Calculated properties

RbKZnSn (P21/m, #11)
functional: r²SCAN
remark: without LO-TO splitting
ω_max(Γ): 238 cm⁻¹